Relaxed structures from a DFT study of interstitial O near the interface of amorphous HfO2 on amorphous InGa3Zn2O8

They can include metastable forms and reference structures, such as a clean host or a free molecule. Learned potentials proposed many of the starting structures, and made any amorphous part.

A periodic cell (Ga60Hf80In20O321Zn40), relaxed in HSE06:
521
Lattice="11 11 0 -11 11 0 0 0 25.96" pbc="T T T"
O -4.714 8.382 0.003
O 6.3 8.373 0.008
Ga 0.882 15.824 0.147
Ga 0.859 4.857 0.176
O 0.623 1.333 0.389
O 1.326 12.309 0.401
Ga -9.201 9.327 0.546
Ga 1.8 9.369 0.569
O 4.506 5.754 0.734
O -6.707 10.987 0.654
O 4.277 10.994 0.656
O 4.507 16.748 0.727
O 0.515 8.072 0.827
O 0.585 18.97 0.768
O -0.736 5.847 0.949
O -7.548 8.458 0.904
O 3.444 8.467 0.912
O -0.735 16.805 0.927
Zn -6.26 12.896 0.978
Zn 4.753 12.887 0.999
In -1.268 2.441 1.099
In -1.364 13.426 1.057
O -3.32 9.941 1.335
O 7.693 9.96 1.32
O 1.816 5.505 1.668
O -3.82 5.86 1.709
Zn -3.764 11.819 1.735
Zn 7.28 11.853 1.702
O 1.827 16.442 1.661
O -3.822 16.851 1.708
Zn -3.928 7.966 1.787
Zn 7.077 7.954 1.785
In -1.236 9.821 1.826
In 9.759 9.82 1.837
O -10.006 10.326 1.927
O 1.001 10.377 1.97
Ga -6.518 9.767 2.084
Ga 4.477 9.78 2.093
Ga -9.619 12.273 2.135
O -4.815 13.617 2.147
O 6.223 13.615 2.139
Zn -5.312 15.58 2.083
Zn 5.705 15.58 2.077
O -7.87 13.014 2.179
Ga 0.505 17.723 2.239
Ga 0.495 6.77 2.258
Ga 1.489 12.26 2.33
O 3.208 13.041 2.285
O -1.953 18.775 2.332
O 0.576 3.013 2.401
In 3.456 6.761 2.44
O -1.972 7.783 2.36
O 0.526 13.895 2.374
In 3.461 17.763 2.434
Ga -2.108 5.617 2.534
O -1.693 11.858 2.481
O 9.332 11.864 2.478
O -2.125 14.707 2.541
Ga -2.106 16.591 2.521
O -2.102 3.729 2.554
Zn 2.6 3.833 2.697
Zn 2.652 14.856 2.686
O -5.799 8.073 2.869
O 5.2 8.081 2.867
O -5.256 11.04 3.002
O 5.765 11.04 2.998
O 1.712 7.838 3.142
O 1.698 18.816 3.127
O 4.208 4.907 3.367
O -7.697 10.159 3.446
O 4.237 15.929 3.374
O 3.301 10.194 3.453
O -0.403 16.73 3.519
O -0.411 5.788 3.551
Zn -3.476 13.861 3.615
Zn 7.547 13.878 3.621
Ga -9.518 9.626 3.716
Ga 1.482 9.62 3.747
Zn -6.983 11.998 3.7
Zn 4.112 11.997 3.775
Ga 0.151 15.002 3.845
Ga 0.147 4.061 3.888
O -0.713 9.64 3.989
O -0.722 20.637 3.981
O -9.843 11.735 4.066
O 1.164 11.723 4.157
O -2.821 6.048 4.3
O -2.803 17.039 4.289
In -1.961 7.955 4.499
Ga -4.276 10.631 4.48
Ga 6.758 10.626 4.468
In -0.94 11.778 4.514
In 10.079 11.79 4.506
O 1.889 15.23 4.527
In -1.953 18.946 4.485
O 1.882 4.263 4.567
Ga -5.573 7.86 4.713
Ga 5.43 7.863 4.711
O -3.921 8.87 4.689
O 7.093 8.861 4.668
O 3.465 6.893 4.888
O 8.021 11.947 4.947
O 3.446 17.887 4.887
O -0.762 2.955 5.04
O -2.998 11.943 4.953
O -0.761 13.938 5.035
O -4.404 14.565 5.093
O 6.598 14.563 5.099
Ga 3.442 5.049 5.156
Ga 3.434 16.046 5.153
O -7.328 12.942 5.282
O 3.688 12.929 5.34
Ga -3.778 16.188 5.547
Ga -3.787 5.191 5.556
O 1.601 9.275 5.596
O 1.594 20.282 5.571
O -5.114 6.427 5.723
O 5.902 6.43 5.714
O -5.151 11.222 5.983
O 5.871 11.209 5.971
In -9.11 12.232 6.016
Ga 2.758 8.01 6.141
In 1.903 12.227 6.072
Ga 2.745 19.017 6.129
Zn -5.946 13.9 6.166
Zn 5.062 13.919 6.192
O -6.442 8.681 6.334
O 4.57 8.681 6.336
O -1.275 18.89 6.442
O -1.278 7.893 6.455
O -0.199 0.318 6.555
O -0.209 11.314 6.578
Zn 0.008 9.31 6.708
Zn 0.003 20.313 6.684
Ga -0.555 3.392 6.807
O 4.063 4.526 6.83
Ga -3.579 12.087 6.769
Ga 7.439 12.086 6.764
Ga -0.56 14.398 6.797
O 4.045 15.532 6.832
Ga -6.277 10.361 7.118
Ga 4.74 10.363 7.114
O 1.045 2.624 7.318
O -0.459 5.136 7.297
O -3.054 5.18 7.273
O 1.038 13.636 7.33
O -0.46 16.141 7.284
O -3.054 16.181 7.267
Zn -5.347 7.229 7.418
Zn 5.663 7.22 7.414
O -7.991 10.986 7.382
O 3.025 10.971 7.405
O -1.913 2.319 7.577
Ga -1.879 6.604 7.62
O -4.692 13.318 7.571
O -1.92 13.33 7.572
O 6.32 13.309 7.574
Ga -1.879 17.608 7.614
O 2.05 7.417 7.722
O 2.036 18.429 7.713
O -2.711 10.762 7.796
O 8.305 10.752 7.784
O -3.601 7.641 8.228
O 7.405 7.641 8.226
Ga 9.909 11.64 8.197
Ga -1.108 11.657 8.2
Zn 0.923 5.889 8.286
Zn 0.919 16.893 8.28
O -5.234 10.384 8.61
O 5.781 10.388 8.606
In -3.313 3.601 8.679
O 0.419 9.787 8.674
In -3.317 14.605 8.675
O 0.4 20.805 8.66
Ga 4.208 4.666 8.766
Ga 4.2 15.67 8.771
O -6.461 6.658 8.892
O 4.547 6.652 8.888
Ga -3.559 9.406 8.856
Ga 7.447 9.407 8.852
Ga -8.808 10.334 8.904
Ga 2.203 10.322 8.926
Zn 1.779 2.652 9.021
Zn 1.775 13.659 9.031
O -0.803 6.889 9.212
Zn -5.534 12.541 9.186
Zn 5.474 12.531 9.185
O -7.23 13.876 9.153
O 3.769 13.875 9.151
O -0.804 17.892 9.206
Ga 2.847 18.39 9.447
Ga 2.853 7.38 9.457
O 6.009 15.638 9.547
O 2.374 5.458 9.601
O -7.549 9.176 9.584
O 3.461 9.164 9.605
O -4.988 15.635 9.556
O 2.369 16.461 9.594
Ga -0.276 8.682 10.019
O -9.047 11.776 9.971
O 1.954 11.776 9.976
O -1.1 11.99 10.03
O 9.902 11.988 10.028
Ga -0.279 19.689 10.012
O -2.052 9.314 10.124
O 8.946 9.316 10.123
O -3.825 13.057 10.09
O 7.176 13.056 10.097
In -4.679 6.637 10.191
In 6.321 6.637 10.194
O -2.136 4.157 10.443
O -2.136 15.159 10.438
O -4.574 8.829 10.479
O 6.427 8.827 10.479
O 1.338 7.821 10.607
O 1.335 18.83 10.596
Ga -1.446 5.863 10.68
Ga -6.134 9.885 10.67
Ga 4.871 9.88 10.686
Ga -1.446 16.865 10.674
O 1.123 3.146 10.759
O -6.175 11.705 10.772
O 4.827 11.699 10.77
O 1.121 14.149 10.764
Ga -2.695 11.941 11.012
Ga 8.311 11.939 11.014
Zn -10.518 11.451 11.132
Zn 0.481 11.45 11.134
O -2.856 6.853 11.167
In -7.687 12.997 11.208
In 3.32 12.997 11.205
O -2.855 17.854 11.166
Ga 1.843 4.803 11.406
Ga 1.844 15.808 11.404
Zn -3.75 14.481 11.565
Zn 7.255 14.477 11.571
O 3.532 4.017 11.697
O -0.023 5.324 11.689
Ga -3.047 8.808 11.675
Ga 7.954 8.807 11.676
O 3.534 15.02 11.691
O -0.023 16.33 11.684
O 0.095 9.602 11.848
O 0.095 20.606 11.846
O -5.904 6.671 11.871
O 5.092 6.67 11.873
In -0.708 3.146 12.04
In -0.711 14.148 12.035
O -3.307 10.689 12.203
O 7.698 10.687 12.204
O -6.467 9.375 12.384
O 4.542 9.379 12.401
Ga 4.725 5.055 12.53
Ga 1.141 8.036 12.495
O -2.626 13.105 12.496
O 8.377 13.101 12.501
Ga 4.726 16.057 12.529
Ga 1.143 19.043 12.487
O 0.002 1.293 12.82
O 2.111 6.321 12.822
O 0.004 12.297 12.821
O 2.113 17.328 12.811
O -8.174 11.956 12.929
O 2.831 11.957 12.927
O -4.782 15.105 12.976
O 6.219 15.107 12.974
Zn -5.297 8.06 13.19
Zn 5.703 8.053 13.2
O 1.278 3.719 13.34
O 1.283 14.73 13.338
O -0.401 7.411 13.405
O -3.391 8.246 13.362
O 7.608 8.243 13.362
O -0.4 18.419 13.399
Zn -0.603 10.418 13.464
Zn 10.4 10.418 13.468
Zn -7.533 10.228 13.625
Zn 3.464 10.228 13.633
O -1.29 4.206 13.806
O -1.29 15.212 13.797
Hf 0.257 5.525 13.868
Hf 0.256 16.534 13.86
O 2.117 19.625 14.047
Hf 1.574 1.941 14.11
O 2.116 8.619 14.054
Hf -3.577 11.803 14.088
Hf 7.427 11.797 14.091
Hf 1.583 12.953 14.102
O 4.298 5.244 14.373
O 4.303 16.249 14.372
Zn -2.073 7.467 14.533
Zn -2.072 18.474 14.532
Hf 3.183 6.928 14.711
O -2.065 10.687 14.722
O 8.941 10.683 14.729
O -5.26 13.022 14.719
O 5.746 13.021 14.716
Hf 3.187 17.936 14.704
O -6.071 7.947 14.969
O 4.924 7.939 14.975
Hf -5.271 15.013 15.048
Hf 5.736 15.014 15.044
O -10.456 10.801 15.062
O 0.537 10.784 15.056
O -4.862 10.62 15.278
O 6.137 10.614 15.275
O -2.511 13.139 15.324
O 8.486 13.131 15.334
O 1.663 5.681 15.363
O 1.661 16.699 15.352
O -7.687 10.584 15.524
O 3.306 10.587 15.529
O -7.96 13.447 15.504
O 3.051 13.453 15.498
O -3.672 5.054 15.583
O -0.92 5.951 15.609
O -3.684 16.062 15.581
O -0.925 16.959 15.6
O 0.414 2.195 15.766
Hf -1.864 4.091 15.801
O 0.433 13.179 15.762
Hf -1.875 15.103 15.787
Hf -1.045 11.851 16.098
Hf 9.952 11.851 16.111
Hf -6.388 11.986 16.121
Hf 4.618 11.984 16.118
O -3.038 7.902 16.159
Hf -9.415 9.463 16.153
Hf 1.578 9.456 16.152
O -3.039 18.903 16.158
Hf -4.829 8.862 16.437
Hf 6.168 8.857 16.439
O 2.703 7.673 16.602
O 2.715 18.687 16.593
O -0.002 8.11 16.713
O 0.001 19.118 16.707
O -5.587 14.938 17.035
O 5.421 14.941 17.029
O -0.046 15.116 17.033
O -0.041 4.123 17.054
Hf 0.681 6.204 17.075
Hf 0.677 17.205 17.066
Hf 1.832 2.995 17.156
Hf 1.838 13.989 17.151
O -5.513 7.18 17.546
O -0.892 10.384 17.491
O 10.101 10.389 17.509
O 5.48 7.18 17.553
O -5.059 12.195 17.63
O 5.961 12.197 17.618
O -2.553 4.279 17.707
Hf -1.863 8.496 17.75
O -2.565 15.274 17.696
Hf -1.863 19.495 17.749
Hf -4.147 5.621 17.801
Hf -4.162 16.616 17.809
O -1.471 1.84 17.885
O -6.051 9.697 17.934
O -3.509 9.692 17.919
O 4.942 9.705 17.928
O 7.487 9.684 17.916
O -8.836 10.106 17.887
O 2.167 10.078 17.891
O -1.474 12.829 17.872
O -7.505 12.879 17.893
O 3.51 12.874 17.884
O 2.172 4.838 18.015
O 2.174 15.841 17.989
Hf -7.313 8.077 18.433
Hf 3.674 8.088 18.441
O 1.058 12.774 18.549
O 1.046 1.786 18.561
O -2.758 6.848 18.681
O -2.768 17.842 18.678
Hf -5.727 13.83 18.809
Hf 5.295 13.833 18.8
Hf -0.941 3.654 18.898
O -0.244 5.774 18.907
Hf -0.955 14.648 18.874
O -0.255 16.769 18.888
O 1.656 7.531 19.006
O 1.659 18.518 18.981
Hf -4.594 10.927 19.239
Hf 6.416 10.931 19.227
Hf -0.936 11.412 19.243
Hf 10.075 11.43 19.256
Hf -8.338 11.505 19.32
Hf 2.688 11.493 19.304
O -4.928 15.755 19.425
O 6.081 15.766 19.413
O -0.868 8.455 19.558
O -0.868 19.425 19.551
O 3.83 6.455 19.676
O 3.834 17.447 19.665
O -4.095 13.087 19.81
O 6.926 13.093 19.806
Hf 1.773 5.64 19.922
Hf 1.78 16.629 19.904
O -6.386 11.932 19.996
O 4.644 11.923 19.981
O -7.739 9.41 20.09
O 3.266 9.423 20.097
O -2.636 10.807 20.131
O 8.372 10.802 20.126
O -10.222 10.773 20.157
O 0.777 10.798 20.16
O -2.157 15.514 20.241
O 0.719 3.915 20.326
O -2.149 4.525 20.25
O 0.73 14.906 20.267
Hf -1.54 6.503 20.44
O -1.141 13.083 20.433
O -6.818 14.441 20.434
O 4.21 14.438 20.423
Hf -1.541 17.487 20.429
O -1.134 2.088 20.466
Hf 0.955 8.789 20.536
Hf 0.963 19.765 20.512
O 6.159 9.742 20.946
O -4.85 9.761 20.962
O -8.66 12.617 21.132
O 2.392 12.619 21.079
Hf 4.723 5.322 21.179
Hf 4.742 16.32 21.167
O 0.405 6.804 21.275
O -2.924 7.705 21.326
Hf -3.407 14.269 21.284
Hf 7.614 14.266 21.289
O 0.408 17.78 21.257
O -2.927 18.679 21.326
Hf 0.547 2.319 21.547
Hf 0.573 13.283 21.451
O 2.648 5.602 21.749
O 2.654 16.58 21.731
Hf -2.85 9.646 21.837
Hf 8.123 9.62 21.813
Hf 4.38 9.044 21.863
Hf -6.625 9.05 21.857
O -0.716 20.485 21.933
O -4.363 4.911 21.972
O -5.699 7.184 22.003
O 5.301 7.177 22.015
O -0.712 9.509 21.966
Hf -6.809 13.006 21.994
Hf 4.222 12.997 21.981
O -4.384 15.901 21.984
O 2.278 19.426 22.143
O 2.288 8.443 22.155
O -1.869 5.704 22.447
O -6.812 10.963 22.516
O 4.239 10.954 22.516
O -4.8 13.147 22.501
O 6.233 13.143 22.508
O -1.881 16.673 22.45
Hf -3.757 6.684 22.927
O -6.784 14.969 22.898
O 4.252 14.97 22.879
Hf -3.763 17.666 22.934
O -2.312 2.831 22.951
O -2.355 13.829 22.956
O 0.454 3.484 23.148
Hf 1.624 6.779 23.077
O 0.5 11.91 23.091
O 0.416 14.473 23.059
Hf 1.629 17.752 23.059
O 0.423 0.938 23.242
O -3.762 8.708 23.503
O 7.234 8.687 23.501
O 8.687 10.738 23.508
O -2.306 10.779 23.531
Hf -0.323 21.143 23.749
Hf -0.297 10.191 23.802
Hf -1.371 4.404 23.891
O 3.151 12.703 23.944
Hf -1.365 15.381 23.884
O 0.302 19.177 23.946
O 0.3 8.21 23.963
O -6.717 8.925 24.004
O 4.313 8.929 24.012
O -7.853 12.709 24.032
O 3.107 6.371 24.404
Hf -3.931 13.193 24.4
Hf 7.091 13.201 24.411
O 3.108 17.369 24.389
O 0.313 5.798 24.515
O -5.204 5.971 24.459
O 5.794 5.955 24.473
Hf -7.088 10.858 24.548
Hf 3.905 10.861 24.546
Hf 1.24 13.196 24.53
O 0.302 16.762 24.494
Hf 1.252 2.188 24.673
O -2.5 6.518 24.705
O -4.952 11.304 24.651
O 6.077 11.302 24.692
O -2.504 17.497 24.709
Hf 4.124 4.493 24.771
Hf 4.145 15.488 24.752
O 1.943 10.191 24.91
O -9.093 10.27 24.954
O -2.99 3.919 25.074
Hf 7.499 9.949 25.148
O -2.93 14.869 25.137
Hf -3.51 9.965 25.157
Hf -6.365 7.458 25.344
Hf -0.82 7.364 25.395
Hf 4.638 7.462 25.356
O -5.594 14.017 25.397
O 5.396 13.994 25.401
O 2.328 14.839 25.371
Hf -0.812 18.339 25.388
O -0.339 3.503 25.541
O 2.321 3.828 25.471
O -1.438 9.374 25.525
O -0.275 14.429 25.546
O -1.387 20.388 25.529
Zn -3.8 5.493 25.805
O 0.03 11.887 25.844
Zn -3.796 16.452 25.804
O -2.885 12.249 25.91
O 8.21 12.289 25.892
